Simulation summary

Within r2SCAN+SOC, the neutral titanium vacancy (site 2 of 5) in Ti12PtIn3 in P4/mmm (32 atoms per supercell, pure elements as reference) (remark: doubtful: it includes the strain energy of another functional's geometry) is found to have a defect formation enthalpy ΔHf of 1.73 eV.